formula & case & functional & remark & result \\
\hline
aqueous-phase reaction of HF and H3O⁺ with the Si cluster model Si(OH)3-SiH3 that breaks the Si–Si bond & 1 M pre-complexed etchant, +3 explicit H2O, associative route & ωB97M-V/C-PCM//B3LYP-D4 & this method missed its lab check & Gibbs energy of the reactant complex relative to the separated reactants (25 °C) 25.9 kJ/mol; Gibbs energy of the first transition state relative to the separated reactants (Si-F forms and H transfer, 25 °C) 65.1 kJ/mol; Gibbs energy of the intermediate relative to the separated reactants (adduct, 25 °C) 64.4 kJ/mol; Gibbs energy of the second transition state relative to the separated reactants (Si-Si breaks and 2 H transfers, 25 °C) 119.4 kJ/mol; Gibbs energy of the product complex relative to the separated reactants (25 °C) -110.4 kJ/mol \\
aqueous cleavage of the Si-C bond of Si(OH)3-CH2Cl (a cluster model of a low-k film, as made or after a plasma) by F⁻ & associative pathway, 3 additional explicit waters, etchant concentration 1 mol/L & ωB97M-V/C-PCM//B3LYP-D4 & this method missed its lab check & Gibbs energy of the reactant complex relative to the separated reactants (25 °C) 0.5 kJ/mol; Gibbs energy of the first transition state relative to the separated reactants (Si-F forms, 25 °C) 39.1 kJ/mol; Gibbs energy of the intermediate relative to the separated reactants (adduct, 25 °C) 24.6 kJ/mol; Gibbs energy of the second transition state relative to the separated reactants (Si-C breaks and H transfer, 25 °C) 112.8 kJ/mol; Gibbs energy of the product complex relative to the separated reactants (25 °C) -75.6 kJ/mol \\
aqueous cleavage of the Si-O bond of Si(OSiH3)2(SiH3)-OSiH3 (a cluster model of silicon's native oxide) by OH⁻ & associative pathway, 3 additional explicit waters, etchant concentration 1 mol/L & r²SCAN-D4/SMD//B3LYP-D4 & this method missed its lab check & Gibbs energy of the reactant complex relative to the separated reactants (25 °C) 39.1 kJ/mol; Gibbs energy of the first transition state relative to the separated reactants (Si-O forms, 25 °C) 39.9 kJ/mol; Gibbs energy of the intermediate relative to the separated reactants (adduct, 25 °C) 3.6 kJ/mol; Gibbs energy of the second transition state relative to the separated reactants (Si-O breaks, 25 °C) 22.0 kJ/mol; Gibbs energy of the product complex relative to the separated reactants (25 °C) -15.5 kJ/mol \\
aqueous cleavage of the Si-N bond of Si(NH2)2(OH)-NHSiH3 (a cluster model of silicon nitride) by NH2OH (by its O) & associative pathway, 3 additional explicit waters, etchant concentration 1 mol/L & r²SCAN-D4/SMD//B3LYP-D4 & this method missed its lab check & Gibbs energy of the reactant complex relative to the separated reactants (25 °C) 11.1 kJ/mol; Gibbs energy of the first transition state relative to the separated reactants (Si-O forms, 25 °C) 49.1 kJ/mol; Gibbs energy of the first intermediate relative to the separated reactants (adduct, 25 °C) 9.2 kJ/mol; Gibbs energy of the second intermediate relative to the separated reactants (adduct, 25 °C) -12.0 kJ/mol; Gibbs energy of the third transition state relative to the separated reactants (2 H transfers, 25 °C) 39.7 kJ/mol; Gibbs energy of the third intermediate relative to the separated reactants (adduct, 25 °C) 20.2 kJ/mol \\
wet-etch step in which aqueous OH⁻ breaks the Si-N bond of the SiCN cluster model Si(OH)3-N(CH3)2 & associative pathway, 3 additional explicit waters, etchant concentration 1 mol/L & LC-ωPBE-D3(BJ)/SMD//B3LYP-D4 & this method missed its lab check & Gibbs energy of the reactant complex relative to the separated reactants (25 °C) -3.6 kJ/mol; Gibbs energy of the first transition state relative to the separated reactants (Si-O forms and 2 H transfers, 25 °C) 47.0 kJ/mol; Gibbs energy of the intermediate relative to the separated reactants (adduct, 25 °C) -14.8 kJ/mol; Gibbs energy of the second transition state relative to the separated reactants (Si-N breaks, 25 °C) -9.9 kJ/mol; Gibbs energy of the product complex relative to the separated reactants (25 °C) -53.9 kJ/mol \\
aqueous-phase peracetic acid oxidation of the Ge-Si bond in a GeH2(SiH3)-SiH3 cluster representing SiGe & 3 additional explicit water molecules, 1 M etchant, single-step oxidation & DLPNO-CCSD(T)/CBS//B3LYP-D4 plus ωB97M-V/SMD solvation & this method missed its lab check & Gibbs energy of the reactant complex relative to the separated reactants (25 °C) 26.4 kJ/mol; Gibbs energy of the transition state relative to the separated reactants (Ge-O forms, Si-O forms, Ge-Si breaks, O-O breaks and 2 H transfers, 25 °C) 114.5 kJ/mol; Gibbs energy of the product complex relative to the separated reactants (25 °C) -402.1 kJ/mol \\
Ge-O cleavage by aqueous acetic acid in a Ge(OH)3-OGe(OH)3 cluster representing GeO2 & associative pathway, 3 additional explicit waters, etchant concentration 1 mol/L & ωB97M-V/SMD//B3LYP-D4 & this method missed its lab check & Gibbs energy of the reactant complex relative to the separated reactants (25 °C) 10.6 kJ/mol; Gibbs energy of the first transition state relative to the separated reactants (Ge-O forms, 25 °C) 48.4 kJ/mol; Gibbs energy of the first intermediate relative to the separated reactants (adduct, 25 °C) 29.3 kJ/mol; Gibbs energy of the second transition state relative to the separated reactants (H transfer, 25 °C) 35.3 kJ/mol; Gibbs energy of the second intermediate relative to the separated reactants (adduct, 25 °C) 30.9 kJ/mol; Gibbs energy of the third transition state relative to the separated reactants (Ge-O breaks, 25 °C) 41.6 kJ/mol \\
the aqueous cleavage of the Si-F bond of Si(SiH3)3-F (a cluster model of silicon after a halogen's etch) by water (helped by NH3) & 3 further explicit waters, etchant at 1 mol/L, associative path & ωB97M-V/C-PCM//B3LYP-D4 & this method missed its lab check & Gibbs energy of the reactant complex relative to the separated reactants (25 °C) 21.7 kJ/mol; Gibbs energy of the first transition state relative to the separated reactants (Si-O forms and H transfer, 25 °C) 31.3 kJ/mol; Gibbs energy of the intermediate relative to the separated reactants (adduct, 25 °C) 24.5 kJ/mol; Gibbs energy of the second transition state relative to the separated reactants (Si-F breaks, 25 °C) 37.1 kJ/mol; Gibbs energy of the product complex relative to the separated reactants (25 °C) 5.5 kJ/mol \\